DFT results

- Ta2NbW5 (Pmm2), neutral W-on-Ta antisite (12-fold site), 32-atom cell: r2SCAN average nearest-neighbor outward relaxation at the defect site -0.023 Å, displacement d<sub>max</sub> of the most displaced host atom 0.027 Å